Calculated properties

Compound; Functional; Remark; log10 of the forward rate constant in s⁻¹ at 200 °C; log10 of the forward rate constant in s⁻¹ at 300 °C; log10 of the forward rate constant in s⁻¹ at 400 °C; log10 of the reverse rate constant in s⁻¹ at 300 °C, per site at unit coverages
elementary step MoO(C2H4)F3* + * → MoOF3* + C2H4* on Mo(110); harmonic transition-state theory on r2SCAN+rVV10//rev-vdW-DF2; the same calculation in rev-vdW-DF2 missed its lab check on barriers; 10.7; 11.0; 11.3; 6.7